Simulation summary

Task: estimate the PBEsol on HSE06 geometries result for the Va_Ga–N_As complex in gallium arsenide (charge -2, spin 1/2, about C1 symmetry, nucleus: As with 4 Ga at 2.45 to 2.50 Å, 4.16 Å from the atom with the most spin) (remark: the isotropic part lacks core polarization; in a test radical the isotropic part was over 25% off the all-electron value).
Answer: ⁷⁵As isotropic hyperfine coupling constant a_iso 19.4 MHz and ⁷⁵As dipolar hyperfine coupling A_dip (A∥ = A_iso + 2A_dip) 15.3 MHz